Simulation summary

According to DFT-r2SCAN, N diffusion along the coincidence interface of Ru(0001) with N-terminated WC-type TaN(0001) (matched at 16:13 surface cells, rotated by 13.9°, TaN strained by 2.2% and 2.2%) (remark: this method missed its lab check; an idealized interface; some host atoms leave their sites in the lowest form) has an E(N_i) − E(most stable N state there) of 0.34 eV.